amorphous In-Ga-Zn oxide (In:Ga:Zn = 1:1:4), O atom (of a hydroxyl; neighbours Zn at 2.01 Å (which has 4 O), Zn at 2.12 Å (4 O), In at 2.14 Å (5 O); H at 1.011 Å; 1.01 Å from the defect) at interstitial H (charge +1; as a hydroxyl; nearest metals Zn at 2.3 Å, Zn at 2.4 Å, Zn at 2.4 Å, In at 2.5 Å and Zn at 2.6 Å), 1 eV broadening, energy scale calibrated to ZnO's measured peak | r²SCAN with a full core hole (remark: not checked against measurements; a learned potential made the glass; includes a lasting rearrangement of the glass) | O K-edge absorption intensity at the top of peak 1 of 2 (as a cross section): 1.60 Mb | cross section at the 2nd of 2 maxima in the O K-edge NEXAFS: 0.46 Mb
silicon (001) (clean, 2x1 reconstruction), band of the skeletal bend at C bonded to four Si (mixed with the motion of the slab's own bonds; one mode per cell) at the reacting site after the step Si2H6(g) → Si2H5* + H* (at the two atoms of one dimer (bare Si and bare C)), A_cell = 2.4 nm² | rev-vdW-DF2 (remark: the product may have lower forms) | harmonic vibrational frequency: 575 cm^-1
pristine monoclinic HfO2(-111), reaction Hf(SCH3)2* + CH3SH(g) → Hf(SCH3)3* + H* (on O) at a top Hf atom (originally bonded to 6 O), A = 1.31 nm² per surface cell | RPBE//r²SCAN+rVV10 (remark: not checked against measurements; a state may be metastable) | ligand-uptake reaction energy: 1.35 eV
isolated system of one neutral chlorine atom and one neutral scandium atom, lowest-lying state found, central collision (b = 0), energy in the centre-of-mass frame | scalar-relativistic MP2 (remark: not checked against measurements) | turning-point distance for a collision energy of 1 eV: 1.652 Å | turning-point distance for a collision energy of 3 eV: 1.591 Å | turning-point distance for a collision energy of 10 eV: 1.448 Å | turning-point distance for a collision energy of 30 eV: 1.235 Å | turning-point distance for a collision energy of 100 eV: 0.945 Å | turning-point distance for a collision energy of 300 eV: 0.711 Å
θ-CuAl2(001) slab with Al termination and a NO adsorbate layer, lateral cell area: 1.46 nm² | rev-vdW-DF2 (remark: not checked against measurements; lies above a mixture of thinner and denser layers in rev-vdW-DF2) | mean energy of adsorption per adsorbed species at 2.7 nm⁻² (more negative = stronger binding, zero = unbound): -3.32 eV
tetragonal P42/nmc phase of HfO2 with 6.25% of its cations replaced by Al, one adjacent cation plane after another along the c axis of the polar phase, and 1.56% of its O atoms removed for charge neutrality, relaxed lattice, Hf30Al2O63 simulation cell | LDA (remark: the same calculation in r2SCAN+rVV10 missed its lab check; the tetragonal cell is distorted, and is tetragonal only on average) | ε_r^S (static, mean): 26.7 | lowest principal clamped static permittivity ε^S: 19.6 | intermediate principal value of the clamped static dielectric tensor: 29.6 | maximum principal static dielectric constant, strain-clamped: 31.0
gas-phase dissociation Si(vinyl)Cl2⁻ → Si(vinyl)Cl + Cl⁻ | ωB97M-V//ωB97X-D3(BJ) (remark: not checked against measurements) | energy of dissociation at 0 K: 1.94 eV
MoOBr adsorbed on the Si-terminated (10-11) surface of hexagonal MoSi2 | detailed balance with unit sticking on RPBE//rev-vdW-DF2 (remark: the same calculation in rev-vdW-DF2 missed its lab check on binding energies) | log10(k_des/s⁻¹) at 200 °C: -22.3 | log10(k_des/s⁻¹) at 300 °C: -15.1 | log10(k_des/s⁻¹) at 400 °C: -10.1
Cu (Fm-3m), Ta_Cu–Cl_Cu defect pair, separated by 4.58 Å, their lattice sites by 4.37 Å, 2 host atoms adjacent to both, 108-site supercell | r2SCAN | closest Cl-Cu contact: 2.48 Å | offset Δr(Cl) from the lattice site: 0.19 Å
8-cation-layer free-standing (100) slab of NaCl-type MgO (Fm-3m), under -2% biaxial strain, clean surfaces | r²SCAN+rVV10 (remark: not checked against measurements) | cation interlayer distance d_1,2, counted from the surface and averaged over the two sides of the slab: 2.099 Å | cation interlayer distance d_2,3, counted from the surface and averaged over the two sides of the slab: 2.123 Å | cation interlayer distance d_3,4, counted from the surface and averaged over the two sides of the slab: 2.116 Å | cation interlayer distance d_4,5, counted from the surface and averaged over the two sides of the slab: 2.119 Å
Ir(111) with one fcc-bound O atom per four top-layer Ir atoms (2×2 periodicity), In atom (bonded to 3 C, and to 3 Ir of the surface) of intact adsorbed InMe3, at a coverage of 0.98/nm² | r²SCAN+rVV10 (remark: at best metastable, as a reacted form is lower) | In-C bond length (min): 2.20 Å | maximum In–C bond length: 2.21 Å | shortest In–Ir bond length to the surface: 3.16 Å | longest In–Ir bond length to the surface: 3.17 Å | vertical distance above the highest heavy atom of the adsorbate-free surface: 1.6 Å
WC (P-6m2), freestanding nanowire (growth direction [10-10], diameter 0.65 nm), wire stoichiometry W8C8, 16 atoms in the 1D unit cell | r2SCAN (remark: magnetic here, unlike the bulk, perhaps spuriously; functionals differ widely on its moments) | N(E_F) (with broadening, E_F within the gap): 0.0013 states/(eV atom)
MoP (P-6m2), free-standing (0001) slab, 0.8 nm thick,, 5 atomic layers, symmetric Mo termination | PBEsol on rescaled r²SCAN geometries (remark: not checked against measurements) | energy per atom relative to the bulk crystal at 0 K (excess atoms referenced to Mo metal): 0.799 eV/atom | excess energy normalised by nominal surface area (T = 0 K, extra atoms referred to molybdenum metal): 3.58 J/m2
an antiparallel bilayer of PtSe2 in AbC AcB stacking, at -4% biaxial strain, sites lettered from the bottom, anions in capitals | HSE06-D3(BJ) on r²SCAN+rVV10 geometries (remark: not checked against measurements) | electrostatic potential step Δφ across the slab (vacuum above minus below): 65.6 mV
CH3CH2C(ads) on IrSi(011) (b < a < c setting) with outermost Si layer | rev-vdW-DF2 (remark: this method missed its lab check) | formation energy referenced to gas-phase CH4 and H2: 2.67 eV
B2 ScPt (Pm-3m), r²SCAN geometry | LAK + Boltzmann transport with a constant relaxation time (remark: the same calculation in r2SCAN missed its lab check on Hall coefficients for a constant mean free path; the lattice has imaginary phonons at 295 K in one or more functionals) | low-field ordinary Hall constant at 295 K (positive if hole-like): 0.108 ×10⁻¹⁰ m³/C